DFT results

Crystal  Symmetry  Case  Theory  Result
MgAl2SiAs4  I-4  -  hybrid DFT (HSE06)  calculated energy band gap 1.8 eV
AlS  Imm2  temperature: 300  DFT (r2SCAN)  c-axis lattice thermal conductivity at 300 K from the Boltzmann transport equation with r2SCAN 15.55 W/m·K